Calculated properties

Hf8Co3Cu in C222 by r2SCAN -> DOS at E<sub>F</sub> with SOC 0.78 per eV per atom, cohesive energy with SOC 5.68 eV atom⁻¹
strontium palladium antimonide Sr<sub>2</sub>Pd<sub>4</sub>Sb<sub>3</sub> in Cmce by r2SCAN -> σ<sub>abs</sub>/V for a small spherical nanoparticle in water at λ = 400–700 nm 22 μm²/μm³, σ<sub>abs</sub>/V for a small spherical nanoparticle in water at λ = 700–1350 nm 7.6 μm²/μm³
BaPt2Zn4 in P42/mnm by r2SCAN -> Ba 5d PDOS at E<sub>F</sub> (states/eV/Ba atom) 0.34, Pt 5d PDOS at E<sub>F</sub> (states/eV/Pt atom) 0.15, Zn 3d PDOS at E<sub>F</sub> (states/eV/Zn atom) 0.006
SrCu<sub>5</sub>In intermetallic in I-4m2 by r2SCAN -> abs(C<sub>Q</sub>) for In 31.8 MHz, frequency of the uppermost In NQR line 5.30 MHz